| crystal | system | functional | remark | quadrupole coupling C_Q of ²H [MHz] | field-gradient asymmetry η |
|---|---|---|---|---|---|
| amorphous InGaZnO4 quenched at 270 K/ps | H atom (of a hydroxyl; nearest O at 0.983 and 1.66 Å; its O has Zn at 1.86 Å (which has 3 O), Zn at 1.96 Å (5 O)) at interstitial H (charge +1; as a hydroxyl; nearest metals Zn at 2.3 Å, Zn at 2.4 Å, Ga at 2.5 Å, Ga at 2.8 Å and In at 3.2 Å) | HSE06 on r2SCAN geometries | such values missed their lab check, which had only other elements; a learned potential made the glass | 0.233 | 0.11 |